DFT results

Compound & Case & Functional & Remark & Total spin magnetic moment of the cell [μB] & Maximum spin magnetic moment on a single atom [μB] \\
\hline
γ-HMnO2 & neutral V(H) center, 32-atom cell & DFT-PBEsol & doubtful & 0.121 & 2.950 \\